Computed values

Task: estimate the r²SCAN result for Ba2Cu3 (space group Cmcm).
Answer: D_calc 5.36 g/cm3, formation energy ΔE_cp relative to the most competing phases 50 meV atom⁻¹, cohesive energy (E_coh) 3.13 eV/atom and total density of states (TDOS) at E_F 0.62 per eV per atom